First-principles data

crystal; system; functional; remark; thermochemical threshold energy at 0 K [eV]
gas-phase dissociative ionization e⁻ + SiMe2F → SiMeF⁺ + CH3 + 2 e⁻; -; B2GP-PLYP-D3(BJ)//ωB97X-D3(BJ); not checked against measurements; 11.04
gas-phase dissociative electron attachment e⁻ + SiHMeCl2 → SiMeCl2 + H⁻; -; PBE0-D3(BJ)//ωB97X-D3(BJ); not checked against measurements; 3.13
e + TaCl5(THF) → TaCl5⁻ + THF (dissociative attachment, gas phase); thf: tetrahydrofuran; ωB97M-V//ωB97X-D3(BJ); not checked against measurements; -1.58
gas-phase dissociative electron attachment e⁻ + W(CO)5(NCMe) → W(CO)4(NCMe)⁻ + CO; NCMe: acetonitrile; B2GP-PLYP-D3(BJ)//ωB97X-D3(BJ); not checked against measurements; 0.66
reaction MoO2Cl2(g) + e⁻ → MoOCl2⁺(g) + O⁻(g) + e⁻; -; B2GP-PLYP-D3(BJ)//ωB97X-D3(BJ); not checked against measurements; 14.05
electron ionization of gaseous Sn(SiH3)3 with neutral loss of Sn(SiH3)2 to leave SiH3⁺ and 2 free electrons; -; ωB97M-V//ωB97X-D3(BJ); not checked against measurements; 9.96
the gas-phase dissociative electron attachment e⁻ + InH2(SiMe3) → InH(SiMe3) + H⁻; -; r²SCAN-D4//ωB97X-D3(BJ); not checked against measurements; 2.17
the gas-phase dissociative ionization e⁻ + Sn(nBu)Cl2 → SnCl2⁺ + nBu + 2 e⁻; -; PBE0-D3(BJ)//ωB97X-D3(BJ); not checked against measurements; 10.77
the gas-phase dissociative ionization e⁻ + MoCl4 → MoCl3 + Cl⁺ + 2 e⁻; -; ωB97M-V//ωB97X-D3(BJ); not checked against measurements; 16.29
gas-phase dissociative ionization e⁻ + Al(OMe)2 → Al(OMe)⁺ + OCH3 + 2 e⁻; -; PBE0-D3(BJ)//ωB97X-D3(BJ); not checked against measurements; 11.31
reaction RuCl(CO)(g) + e⁻ → Ru(CO)⁺(g) + Cl⁻(g) + e⁻; -; B2GP-PLYP-D3(BJ)//ωB97X-D3(BJ); "not checked against measurements; a ground state's spin is unsure"; 7.63
gas-phase dissociative ionization e⁻ + NiCl2(SMe2) → NiCl2 + Me2S⁺ + 2 e⁻; -; PBE0-D3(BJ)//ωB97X-D3(BJ); not checked against measurements; 9.60